DFT results

Within PBE, BiAl3O6 (Cm) is found to have a mean distance from the Bi site to its 4 nearest neighbours of 2.279 Å.